First-principles data

At the DFT-LDA level, cubic BaCrF₆ (space group Fm-3m, no. 225) (using the SrCrF₆ cell parameters) shows a DOS within ~0.2 eV of E_F of 0.958 states/eV per atom, a spin polarization near the Fermi level of 100 % and a highest spin moment of any atom of 1.821 Bohr magnetons.